{"compound": "tetragonal CrCoN2", "space_group": "#122", "method": "r²SCANh", "heat of formation [eV per atom]": -0.34}
{"compound": "HoRh2Si2", "space_group": "I4/mmm", "method": "r2SCAN", "remark": "4f moments left out", "total magnetic moment per atom [μB per atom]": 0.00}
{"compound": "tetragonal Ag4Ti7", "space_group": "#139", "method": "r2SCAN", "heat of formation [eV per atom]": -0.03}
{"compound": "tetragonal UFeBa2O6", "space_group": "#139", "method": "r²SCAN+U", "highest magnetic moment on any atom [Bohr magnetons]": 3.42, "saturation magnetic polarisation Js [T]": 0.00, "ferromagnetic stabilization energy relative to the lowest competing magnetic order [meV per magnetic atom]": -2}